DFT results

epsilon1-tricopper germanide [Pmmn] / DFT (r2SCAN) / shear modulus 52 GPa / Young's modulus 140 GPa
C1 Ru3 Ta1 [Pm-3m] / DFT-PBEsol / density 12.81 g/cm³ / energy above competing phases 181 meV/atom / states at Fermi level 0.66 per eV per atom